Computed values

formula & symmetry & functional & result \\
\hline
tetragonal Ba₂Mg₄AlGe₃ & P4̄m2 & r2SCAN meta-GGA & orbital-resolved DOS at E_F for Ba 5d (eV⁻¹ per Ba atom) 0.34; orbital-resolved DOS at E_F for Al 3p (eV⁻¹ per Al atom) 0.63; orbital-resolved DOS at E_F for Ge 4s (eV⁻¹ per Ge atom) 0.023; orbital-resolved DOS at E_F for Ge 4p (eV⁻¹ per Ge atom) 0.54 \\
monoclinic SrAu₂Sn₂ & P2₁/m & r2SCAN meta-GGA & volume 25 Å^3/atom \\